First-principles data

| Compound | Symmetry | Case | Method | Remark | Result |
|---|---|---|---|---|---|
| Sc3GaAl3N7 | R3m, No. 160 | ε_[1-100] = -1%, uniaxial | PBEsol | - | calculated band gap 0.94 eV |
| Fe7Ir | P4/mmm, No. 123 | - | PBEsol | - | cell volume per atom 11.6 Å^3/atom |
| PbHgS2 | P3m1, No. 156 | at 2 GPa | PBEsol | - | cell volume per atom 28.3 Å^3/atom |
| RbK5As2 | P3m1 | - | r²SCAN | - | calculated lowest direct bandgap 0.547 eV |
| V2Cr2Al5 | Immm, No. 71 | biaxially strained by -1% in the (001) plane | LDA | - | magnetic moment 0.00 μ_B/atom |
| W2VS5Te | P3m1, No. 156 | - | LDA | doubtful | cell volume per atom 17.7 Å^3/atom |
| Ir3Cu2Zn3 | Immm, No. 71 | - | SevenNet-l3i5 (machine-learned potential) | - | shear modulus (VRH average) 54.60 GPa; Young's modulus (Voigt–Reuss–Hill average) 148.8 GPa; ν_VRH 0.363; longitudinal sound velocity v_l (polycrystalline) 4.281 km s⁻¹; S-wave velocity of the polycrystalline material 1.986 km s⁻¹; elastic Debye temperature θ_D 279.7 K |
| LaFe7O12 | Im-3, No. 204 | - | MACE-MPA-0 (machine-learned potential) | - | longitudinal sound velocity v_l (polycrystalline) 6.559 km s⁻¹; S-wave velocity of the polycrystalline material 3.196 km s⁻¹; elastic Debye temperature θ_D 481.4 K |